α-cristobalite SiO2(101) with 4.9 single silanols per nm², C atom (in a molecule with no bond to the surface; bonded to 2 H, N and C; one of 3 alike) of intact adsorbed NEt3, coverage 0.61 per nm²
functional: PBEsol ΔSCF on r2SCAN+rVV10 geometries
remark: its lab check passed, but had no case like this
core-level C 1s binding energy (from the vacuum level of the adsorbate-free surface, calibrated to one measured line): 291.52 eV

H/Ru(0001) (1 ML, fcc hollow), surface Ru atom (bonded to 2 H and 9 Ru; 0.1 Å below the adsorbate-free surface's top heavy atom) beside reacted NH (turned into NH2 (with H from the slab, on Ru)), surface coverage 0.99 nm⁻²
functional: r2SCAN ΔSCF on r2SCAN+rVV10 geometries
remark: other products may be lower
core-level Ru 3d5/2 binding energy (from the Fermi level, calibrated to one measured line): 279.71 eV
core-level Ru 3d5/2 binding-energy shift (relative to the substrate's own line): -0.28 eV
initial-state part of the Ru 3d5/2 shift (relative to the substrate's own line): -0.22 eV
final-state (screening) part of the Ru 3d5/2 shift (relative to the substrate's own line): -0.06 eV

an extra Mg atom in densified amorphous SiO2, charge +2, mean over cells
functional: r2SCAN+rVV10 on r2SCAN geometries
remark: not checked against measurements; the glass is a bond-switching model
barrier to migrate 10 Å from its lowest site: 1.28 eV

TiN(100)-supported W_5 cluster (bare support), most stable horizontal arrangement
functional: r2SCAN+rVV10
shortest W-W distance within the cluster: 2.41 Å
shortest distance to a surface N atom: 1.96 Å
net Bader charge on the cluster: 0.28 e
net Hirshfeld spin moment on the cluster: 2.2 μB
adhesion energy against the free cluster frozen in this shape (positive if bound): 14.26 eV

surface-fluorinated α-Al2O3(0001), 15.3 F nm⁻², ligand transfer F* + SiCl2(CH3)2 → Cl* + SiFCl(CH3)2, which hands Cl to a top Al atom (originally bonded to 3 O and 3 F), periodic surface cell, 1.37 nm² in area
functional: rev-vdW-DF2//r2SCAN+rVV10
remark: not checked against measurements; a surface atom is also pulled from its site
reaction energy (from the separated reactants to the adsorbed products, before desorption): 1.40 eV

m-hafnium(IV) oxide, Nb–H defect pair (Nb_{Hf}–H_{i}), charge 0, C1 symmetry, local vibrational mode: the 3rd highest of 3
functional: PBEsol at r2SCAN's lattice
harmonic wavenumber: 940 cm-1

the aqueous cleavage of the Ge-Ge bond of Ge(OH)3-GeH3 (a cluster model of germanium) by water, 3 further explicit waters, in pure water, an alternative to the lowest path found, direct path with no adduct
functional: PBE0-D3(BJ)/SMD//B3LYP-D4
remark: this method missed its lab check; ωB97M-V's barriers for Ge and SiGe are far above those from measured etch rates
Gibbs energy barrier at 25 °C (largest rise from the reactants or any minimum reached first): 148.8 kJ/mol

hydrogenated amorphous silicon carbide (SiC:H) with 42% H (modelled as Si40C44H60), reaction Si-H + NH3 → Si-NH2 + H2 of one molecule with one Si-H bond, at one 1.49 Å bond picked as typical, with the attacked Si bonded to 1 H, 2 C and 1 Si, and the leaving H to 1 Si, with the molecule beside it, before it reacts
functional: r2SCAN+rVV10
remark: the glass is a bond-switching model
distance from the attacked Si to the leaving H: 1.49 Å
distance from the attacked Si to the molecule's N: 3.57 Å
distance from the molecule's N to the transferred H: 1.02 Å
distance from the leaving H to the transferred H: 2.53 Å

tetragonal W2N (ditungsten nitride) [I4_1/amd, tetragonal], random distribution of Cl on the N sublattice, c = 3.1/100 per lattice site, or 9% relative to N sites only
functional: LDA on PBEsol geometries
remark: a cell changed shape, which a film might not allow
density of states at the Fermi level: 0.53 states/(eV atom)

a-InGaO (In:Ga = 1:2), O atom (bonded to 1 In and 2 Ga; to 1 In and 3 Ga without the defect; 3.02 Å from the defect) at interstitial H (charge +1; as a hydroxyl; nearest metals Ga at 2.4 Å, Ga at 2.4 Å, Ga at 2.7 Å, Ga at 2.8 Å and Ga at 3.0 Å)
functional: r2SCAN meta-GGA
remark: not checked against measurements; a learned potential made the glass; includes a lasting rearrangement of the glass; without the cell's charged background, about 0.2 eV higher per unit of positive charge; with the core hole its sign may differ
initial-state O 1s binding-energy shift (relative to its element's mean in the defect-free film): 0.11 eV
initial-state O 1s binding-energy shift (relative to the same atom without the defect): -0.08 eV

Cl/Mo(100) with 20.2 Cl atoms nm⁻² adsorbed on the originally clean surface, reaction HCl(g) → Cl(surface) + 1/2 H2(g), periodic surface cell, 0.79 nm² in area
functional: r2SCAN+rVV10
remark: this method missed its lab check; a rebuilt layer, which a real surface needn't reach; r2SCAN+rVV10's magnetism here may be an artefact
mean reaction energy (from zero up to this coverage): -1.05 eV

clean Ru(0001) vs. amorphous SiO2 with 4.1 OH/nm², initial uptake of pentakis(dimethylamido)tantalum with no inhibitor, p_precursor = 10 Pa
functional: transition-state theory on optB88-vdW//r2SCAN+rVV10 (no better than guessing on published processes)
remark: r2SCAN+rVV10 missed its lab check on sticking probabilities; first steps on ideal surfaces, not a film's selectivity; one patch of a glass that a learned potential made; the slab has a lower form; this approach missed its lab check on selectivity; uptake on Ru(0001) may be too high
log10 of the uptake rate on Ru(0001) over that on SiO2 (150 °C): 0.0
log10 of the uptake rate on Ru(0001) over that on SiO2 (250 °C): 0.0
log10 of the uptake rate on Ru(0001) over that on SiO2 (350 °C): 0.0